DFT results

InGaZnO4 (amorphous), 13 O atoms (those within 4 Å of the defect) at an O vacancy (charge 0; the missing O was bonded to 3 In and 1 Zn; nearest metals In at 1.5 Å, In at 2.0 Å, In at 2.4 Å, Zn at 2.5 Å and Zn at 3.1 Å)
functional: DFT-r2SCAN
remark: not checked against measurements; a learned potential made the glass
mean initial-state O 1s binding-energy shift (relative to the same atoms without the defect): 0.09 eV

indium zinc oxide (amorphous, 5 In per 1 Zn), 11 non-hydroxyl O atoms (those within 4 Å of the defect) at interstitial H (charge -1; as a hydroxyl; nearest metals In at 2.6 Å, In at 2.7 Å, In at 2.8 Å, In at 2.9 Å and In at 2.9 Å)
functional: DFT-r2SCAN
remark: not checked against measurements; a learned potential made the glass; it may ionize in a larger cell; metals trap two of the electrons, and in HSE06 such forms are almost never as stable as charge +1; includes a lasting rearrangement of the glass; without the cell's charged background, about 0.2 eV higher per unit of positive charge
mean initial-state O 1s binding-energy shift (relative to the same atoms without the defect): -0.06 eV

amorphous In2O3, 19 O atoms (those within 4 Å of the defect) at an O vacancy holding one H (charge -1; as H on metal; the missing O was bonded to 3 In; nearest metals In at 1.8 Å, In at 1.9 Å, In at 2.2 Å, In at 3.5 Å and In at 3.5 Å)
functional: DFT-r2SCAN
remark: not checked against measurements; a learned potential made the glass; it may ionize in a larger cell; metals trap two of the electrons, and in HSE06 such forms are almost never as stable as charge +1; without the cell's charged background, about 0.2 eV higher per unit of positive charge
mean initial-state O 1s binding-energy shift (relative to the same atoms without the defect): 0.00 eV

a-InGaZnO (In:Ga:Zn = 3:1:2), 11 non-hydroxyl O atoms (those within 4 Å of the defect) at interstitial H (charge -1; as a hydroxyl; nearest metals Zn at 2.3 Å, Zn at 2.5 Å, In at 2.6 Å, In at 2.6 Å and In at 2.9 Å)
functional: DFT-r2SCAN
remark: not checked against measurements; a learned potential made the glass; it may ionize in a larger cell; metals trap two of the electrons, and in HSE06 such forms are almost never as stable as charge +1; without the cell's charged background, about 0.2 eV higher per unit of positive charge
mean initial-state O 1s binding-energy shift (relative to the same atoms without the defect): 0.09 eV

a-InGaZnO (In:Ga:Zn = 4:2:3), 14 O atoms (those within 4 Å of the defect) at an O vacancy holding one H (charge +1; as H on metal; the missing O was bonded to 2 In and 2 Zn; nearest metals Zn at 1.8 Å, Zn at 1.9 Å, In at 2.0 Å, In at 2.6 Å and In at 3.7 Å)
functional: DFT-r2SCAN
remark: not checked against measurements; a learned potential made the glass; without the cell's charged background, about 0.2 eV higher per unit of positive charge
mean initial-state O 1s binding-energy shift (relative to the same atoms without the defect): 0.16 eV